Task: estimate the LC-ωPBE-D3(BJ)/SMD//B3LYP-D4 with no outer waters result for the aqueous conversion of [In(C3H4N2)3(H2O)3]³⁺ (octahedral, singlet, ligand bound by 3 ring N, protonated at ring N ×3) to [In(C3H4N2)3(H2O)2]³⁺ (trigonal bipyramidal, singlet, ligand bound by 3 ring N, protonated at ring N ×3) (balanced by liquid water; ligand, in any protonation state: imidazole) (remark: not checked against measurements).
Answer: standard Gibbs energy change at 25 °C 12.9 kJ mol⁻¹